When the Mn_{Nb} defect in NbW3Mo2C3 (P3m1) (1 in 4) is calculated with DFT (LDA) (remark: doubtful: it includes the strain energy of another functional's geometry), the substitution energy is 1.25 eV.
We ran DFT-r2SCAN on a 2D sheet of NiCuC4N4 and found that its CBM depth below vacuum is 5.04 eV.
We ran HSEsol on the neutral Sn_{i} defect in MgFeSn2O6 (R3) (40-atom cell) and found that its net magnetic moment of the simulation cell (spin only) is 16 μB and its maximum atom-resolved spin moment is 3.558 μB.
When the neutral Al_{La} defect in LaIr2Al3 (Cmcm) (24-atom cell) is calculated with DFT-r2SCAN, the mean radial displacement of the defect's first coordination shell (positive outward) is -0.066 Å and the maximum atomic displacement in the host lattice is 0.583 Å.